Calculated properties

V_O with added N near the a-SiO2/a-InGaZnO4 interface (model 2), at a depth of 2.3 Å in amorphous InGaZnO4 from interface 1; DFT-HSE06 (remark: one site in one model; the defect moves or rebonds away from this site); net spin moment (charge state +5) 0.00 μB; length of the N atom's shortest bond, to O (charge state +5) 1.226 Å; intrinsic atomic orbital (IAO) charge of the N atom (charge state +5) 0.35 e